First-principles data

MgPt2 (I4_1/amd, #141), neutral vacant Pt site (next to 6 Mg and 6 Pt), periodic cell with 24 atoms / DFT-r2SCAN / near-Fermi-level density of states (DOS, window half-width ≈ 0.4 eV): 0.467 states/eV per atom
CuHg2GaTe4 (I-42m, #121), Ag substituting for Cu, 1 in every 4 substituted / rev-vdW-DF2 (remark: doubtful: it includes the strain energy of another functional's geometry) / energy of substitution: 0.06 eV
Ba2Au6AgZn (C2/m, #12) / MACE-MPA-0 (machine-learned potential) (remark: doubtful) / lowest Γ-point phonon frequency excluding acoustic modes (imaginary reported as negative): 25.29 cm^-1
ordered Si3.5Ge2.5C (C2, #5) / MACE-MPA-0+D3(BJ) (machine-learned potential) / heat of formation: 0.16 eV per atom
IrCoPbO6 (P312, #149), neutral vacant O site, 27-atom supercell, referenced to the pure elements / DFT-PBEsol (remark: doubtful) / formation enthalpy: 2.34 eV
Ge7Si2C3 (Cm, #8), neutral vacant C site (site 3 of 3), periodic cell with 36 atoms / DFT-PBEsol / near-Fermi-level density of states (DOS, window half-width ≈ 0.4 eV): 0.147 states/eV per atom
ZrSc3N4 (Pm-3m, #221), neutral vacant Zr site, periodic cell with 32 atoms / DFT-PBEsol / near-Fermi-level density of states (DOS, window half-width ≈ 0.4 eV): 0.065 states/eV per atom
ScHfAg (Pnma, #62) / r²SCAN+D3(BJ)-ATM / calculated bandgap energy: 0.00 eV